amorphous SiO₂ with 4.1 OH/nm², reaction [C8H17O3P]H* + RuO4 → [C8H17O3P]ORuO2(OH)* at a full inhibitor layer of octylphosphonic acid (bound by OctPO3H2 + OH* → PC8H18O3* + H2O; 4.1 per nm²), less one molecule per cell,, supercell area 1.45 nm², p_gas = 10 Pa by transition-state theory on HSE06-D3(BJ)//r2SCAN+rVV10 (remark: not checked against measurements; an unconfirmed saddle; one patch of a glass that a learned potential made; the reference layer relaxed to a lower form; the slab has a lower form; with estimated vibrations) -> Arrhenius activation energy of the reaction from the adsorbed state (250 °C) 1.15 eV, log10 of the rate constant of the reaction from the adsorbed state in s⁻¹ (250 °C) 0.9, log10 of the reverse rate constant in s⁻¹ (250 °C) -10.4, log10 of the reaction probability per collision (250 °C) -10.0
partially F-substituted Si(100)-(2×1) with one OH and one H per dimer and all OH on the same side of the row, 2.5 OH nm⁻² exchanged for F, surface area of 1.18 nm² per cell by r2SCAN+rVV10 -> number of broken back bonds in the cell 0.0